Computed values

| Compound | Symmetry | Method | Result |
|---|---|---|---|
| Sn2Fe3S2 | R-3m, no. 166 | DFT-r2SCAN | states at Fermi level with spin-orbit coupling 0.43 per eV per atom |
| Sr2CuH2Se4O12 | P-1, no. 2 | DFT-r2SCAN | electron density of states mass 13 m_e; effective density of conduction states at 300 K 1.1e+21 per cm³; distance to the next conduction band of its spin 2.07 eV; hole density of states mass 16 m_e; effective density of valence states at 300 K 1.6e+21 per cm³; distance to the next valence band of its spin 0.39 eV |
| Zn2PrPN4 | I-42m, no. 121 | DFT-r2SCAN | electron density of states mass 0.32 m_e; effective density of conduction states at 300 K 4.5e+18 per cm³; distance to the next conduction band 1.01 eV; hole mass 0.88 m_e; hole density of states mass 1.4 m_e; effective density of valence states at 300 K 4.2e+19 per cm³ |
| BaSr3Ir2 | C2/m | r²SCAN+rVV10 | magnetisation 0.003 T; spin polarisation at Fermi level 9 % |
| ZnMg2TeO6 | R3, no. 146 | DFT-r2SCAN | gap slope with pressure 32.1 meV/GPa; computed gap slope with log volume -4.67 eV; computed least direct gap slope with log volume -4.57 eV; hydrostatic bulk modulus 146 GPa |
| Pt6Ni2LaCaB2 | Cmmm, no. 65 | DFT-r2SCAN | states at Fermi level with spin-orbit coupling 0.48 per eV per atom; cohesive energy with spin-orbit coupling 5.58 eV/atom |
| Al2Au8Y | C2/m, no. 12 | DFT-r2SCAN | states at the Fermi level per eV per atom of its element (Y 4d) 0.52; states at the Fermi level per eV per atom of its element (Au 5d) 0.068; states at the Fermi level per eV per atom of its element (Al 3p) 0.35 |
| Al4Au3IrLa2 | P-4m2, no. 115 | DFT-r2SCAN | permittivity at 633 nm (ε1) -3.1; permittivity at 633 nm (ε2) 14 |